## clean Ru(0001) surface, surface Ru atom (bonded to 9 Ru, and to N of the adsorbate; 0.1 Å above the adsorbate-free surface's top heavy atom) beside reacted SiH2(NMe2)2 (split into C4H13N2Si (on Ru) and H (on Ru)), coverage 0.99 per nm²
RPBE ΔSCF on r2SCAN+rVV10 geometries results
remark: its lab check passed, but had no case like this; other products may be lower
ruthenium 3d5/2 electron binding energy below the Fermi level after calibration against a single experimental peak: 279.85 eV
ruthenium 3d5/2 core-electron binding energy shift (ΔCEBE) from the same level in the substrate: -0.15 eV